TmHO in P2₁/c, temperature: 300, mass of: O, mass: 24.0 by Boltzmann equation in r2SCAN, with O's mass set to 24 -> wave-like tunneling fraction of the lattice thermal conductivity at 300 K from the Boltzmann transport equation in r2SCAN with the mass of one element altered 1.09 %, four-phonon scattering fraction for heat-carrying modes at 300 K from the Boltzmann transport equation with r2SCAN and an altered atomic mass for one element 3.0 %, phonon mean free path at 50% cumulative lattice thermal conductivity at 300 K (BTE, r2SCAN, one element's mass changed) 112.6 nm, r2SCAN phonon thermal conductivity in the a direction at 300 K from Boltzmann transport theory with one element's mass artificially altered 13.51 W/(m·K), κ_L along b at 300 K (r2SCAN, phonon BTE, modified mass for one element) 22.65 W/(m·K), κ_L along c at 300 K (r2SCAN BTE, mass of one atomic species changed) 26.51 W/(m·K)